First-principles data

Bi3AsTe3 (space group P21/m, #11) by r²SCAN+rVV10 => mean Bader charge on bismuth atoms 0.74 e, mean Bader charge on arsenic atoms -0.70 e, mean Bader charge on tellurium atoms -0.51 e
Sr4SiP4 (space group P42/nmc, #137) by r²SCAN+rVV10 => mean Bader charge on strontium atoms 1.43 e, mean Bader charge on silicon atoms 1.72 e, mean Bader charge on phosphorus atoms -1.86 e
CmSiO4 (space group I41/amd, #141) by r2SCAN => ⟨q_Bader⟩(Cm) 2.40 e, mean Bader charge on silicon atoms 3.31 e, mean Bader charge on oxygen atoms -1.43 e
K2LiLuBi2 (space group Ibam, #72) by r²SCAN+rVV10 => mean Bader charge on potassium atoms 0.75 e, mean Bader charge on lithium atoms 0.87 e, mean Bader charge on lutetium atoms 1.50 e, mean Bader charge on bismuth atoms -1.94 e
Pd2AuIn2 (space group Cmc21, #36) by r2SCAN => mean Bader charge on palladium atoms -0.42 e, mean Bader charge on gold atoms -0.63 e, mean Bader charge on indium atoms 0.74 e
Rh2In3 (space group Immm) by r2SCAN => mean Bader charge on rhodium atoms -0.81 e, mean Bader charge on indium atoms 0.54 e
C11H14N2O6S (space group P21, #4) by r²SCAN+rVV10 => mean Bader charge on carbon atoms 0.40 e, mean Bader charge on hydrogen atoms 0.21 e, mean Bader charge on oxygen atoms -1.29 e, mean Bader charge on nitrogen atoms -1.41 e, mean Bader charge on sulfur atoms 3.22 e
Ba8Mn3N8 (space group C2/m, #12) by r2SCAN => mean Bader charge on barium atoms 1.31 e, mean Bader charge on manganese atoms 0.70 e, mean Bader charge on nitrogen atoms -1.57 e
Gd2HfS5 (space group Pnma) by r2SCAN => mean Bader charge on gadolinium atoms 1.94 e, mean Bader charge on hafnium atoms 2.25 e, mean Bader charge on sulfur atoms -1.23 e
PtCuAuIn (space group I-4m2, #119) by r2SCAN => mean Bader charge on platinum atoms -0.68 e, mean Bader charge on copper atoms 0.24 e, mean Bader charge on gold atoms -0.46 e, mean Bader charge on indium atoms 0.90 e
Tl6MgI2Br6 (space group Fm-3m, #225) by r²SCAN+rVV10 => mean Bader charge on thallium atoms 0.65 e, mean Bader charge on magnesium atoms 1.72 e, mean Bader charge on iodine atoms -0.54 e, mean Bader charge on bromine atoms -0.75 e
La6Rh2PtN (space group R3, #146) by r2SCAN => mean Bader charge on lanthanum atoms 1.23 e, mean Bader charge on rhodium atoms -1.86 e, mean Bader charge on platinum atoms -1.81 e, mean Bader charge on nitrogen atoms -1.83 e
MgV6O14(OH)2·2H2O (space group P1, #1) by r²SCAN+U => mean Bader charge on magnesium atoms 1.79 e, mean Bader charge on vanadium atoms 2.26 e, mean Bader charge on oxygen atoms -1.07 e, mean Bader charge on hydrogen atoms 0.64 e
KSbCl6 (space group C2/c) by r²SCAN+rVV10 => mean Bader charge on potassium atoms 0.87 e, mean Bader charge on antimony atoms 2.36 e, mean Bader charge on chlorine atoms -0.54 e
YScAg (space group I4mm) by r2SCAN => mean Bader charge on yttrium atoms 1.01 e, mean Bader charge on scandium atoms 0.95 e, mean Bader charge on silver atoms -1.78 e
CaGeSi (space group R-3m, #166) by r2SCAN => mean Bader charge on calcium atoms 1.37 e, mean Bader charge on germanium atoms -0.85 e, mean Bader charge on silicon atoms -0.52 e